formula	space group	case	functional	remark	frequency below which phonons carry 50% of the heat [THz]	phonon mean free path (MFP) at which cumulative κ reaches 50% of the total [nm]
zinc monoselenide	-	N_{Se} center, q = -1, defect density 1×10²⁰ cm⁻³, RTA at 300 K, without phonon-carrier scattering	HSE06 (partly with r2SCAN force constants) + T-matrix and Boltzmann transport	the same calculation in r2SCAN missed its lab check on dopants that give free carriers; the defect's scattering is probably a little low	1.3	130
ZnTe	F-43m	substitutional boron on the zinc site, charge state +1, free-carrier scattering neglected, defect concentration 1 × 10²⁰ cm⁻³, T = 300 K, RTA	HSE06 (partly with r2SCAN force constants) + T-matrix and Boltzmann transport	the same calculation in r2SCAN missed its lab check on dopants that give free carriers; the defect's scattering is probably a little low	0.89	430